First-principles data

formula, case, theory, Bader charge of the Ta atom (defect charge +5) [e], Bader charge of the Ta atom (defect charge +3) [e], Bader charge of the Ta atom (defect charge +1) [e], Bader charge of the Ta atom (defect charge -1) [e], Bader charge of the Ta atom (defect charge -3) [e]
stibnite (antimony sulfide), Ta at an interstitial site, r²SCAN+rVV10, 2.09, 2.00, 1.85, 1.68, 1.71